First-principles data

| Compound | System | Method | Remark | Maxwellian EII rate coefficient at kT_e = 2 eV [m³/s] | Maxwellian EII rate coefficient at kT_e = 3 eV [m³/s] | Maxwellian EII rate coefficient at kT_e = 5 eV [m³/s] | Maxwellian EII rate coefficient at kT_e = 10 eV [m³/s] |
|---|---|---|---|---|---|---|---|
| gaseous Mo(NtBu)2H2 | name: bis(tert-butylimido)dihydridomolybdenum | binary-encounter-Bethe (BEB) theory on G0W0 levels//ωB97X-D3(BJ) | not checked against measurements | 8.3e-16 | 6.9e-15 | 4.5e-14 | 2.4e-13 |
| gaseous CuCp(N2) | name: (cyclopentadienyl)(dinitrogen)copper | binary-encounter-Bethe (BEB) theory on G0W0 levels//ωB97X-D3(BJ) | not checked against measurements | 8.6e-16 | 5.1e-15 | 2.7e-14 | 1.3e-13 |
| gaseous Ru(CO)2(PF3) | name: dicarbonyl(trifluorophosphine)ruthenium | binary-encounter-Bethe (BEB) theory on G0W0 levels//ωB97X-D3(BJ) | not checked against measurements | 7.8e-16 | 4.7e-15 | 2.5e-14 | 1.2e-13 |
| gaseous TaCl4(OSiH3) | name: tetrachloro(siloxo)tantalum | binary-encounter-Bethe (BEB) theory on G0W0 levels//ωB97X-D3(BJ) | not checked against measurements | 4e-16 | 4.1e-15 | 3e-14 | 1.6e-13 |
| gaseous TiEtCl2 | name: dichloro(ethyl)titanium | binary-encounter-Bethe (BEB) theory on G0W0 levels//ωB97X-D3(BJ) | not checked against measurements | 4.4e-16 | 3.6e-15 | 2.4e-14 | 1.2e-13 |
| gaseous GaBr3(CO) | name: tribromo(carbonyl)gallium | binary-encounter-Bethe (BEB) theory on G0W0 levels//ωB97X-D3(BJ) | not checked against measurements | 5.1e-16 | 4.3e-15 | 2.8e-14 | 1.4e-13 |
| gaseous Si(O)Me | name: methyloxosilicon | binary-encounter-Bethe (BEB) theory on G0W0 levels//ωB97X-D3(BJ) | not checked against measurements | 2e-16 | 1.6e-15 | 1.1e-14 | 5.6e-14 |
| gaseous Ga(O2CH) | name: (formato)gallium | binary-encounter-Bethe (BEB) theory on G0W0 levels//ωB97X-D3(BJ) | not checked against measurements | 2.1e-16 | 1.6e-15 | 1e-14 | 5.4e-14 |
| gaseous SnMe3F | name: fluorotrimethyltin | binary-encounter-Bethe (BEB) theory on G0W0 levels//ωB97X-D3(BJ) | not checked against measurements | 2.3e-16 | 2.2e-15 | 1.7e-14 | 9.4e-14 |
| gaseous SnH2Br2 | name: dibromodihydridotin | binary-encounter-Bethe (BEB) theory on G0W0 levels//ωB97X-D3(BJ) | not checked against measurements | 4e-16 | 3.5e-15 | 2.3e-14 | 1.1e-13 |
| gaseous AlH2(NMe2) | name: (dimethylamido)dihydridoaluminium | binary-encounter-Bethe (BEB) theory on G0W0 levels//ωB97X-D3(BJ) | not checked against measurements | 3.8e-16 | 2.9e-15 | 1.8e-14 | 9.2e-14 |
| gaseous In(SiH3) | name: (silyl)indium | binary-encounter-Bethe (BEB) theory on G0W0 levels//ωB97X-D3(BJ) | not checked against measurements | 1.1e-15 | 5.6e-15 | 2.5e-14 | 9.7e-14 |
| gaseous Cr(C6H6) | name: (benzene)chromium | binary-encounter-Bethe (BEB) theory on Hartree-Fock orbitals with an ωB97M-V threshold | not checked against measurements | 3.7e-15 | 1.3e-14 | 4.4e-14 | 1.5e-13 |
| gaseous CHBrI | name: bromoiodomethyl radical | binary-encounter-Bethe (BEB) theory on G0W0 levels//ωB97X-D3(BJ) | not checked against measurements | 5.9e-16 | 4.1e-15 | 2.3e-14 | 1e-13 |
| gaseous AsCl2(SMe) | name: dichloro(methanethiolato)arsine | binary-encounter-Bethe (BEB) theory on G0W0 levels//ωB97X-D3(BJ) | not checked against measurements | 4.9e-16 | 4.1e-15 | 2.7e-14 | 1.3e-13 |
| gaseous ZnMe(Me-amd) | name: (N,N'-dimethylacetamidinato)(methyl)zinc | binary-encounter-Bethe (BEB) theory on G0W0 levels//ωB97X-D3(BJ) | not checked against measurements | 7.6e-16 | 5.1e-15 | 3e-14 | 1.5e-13 |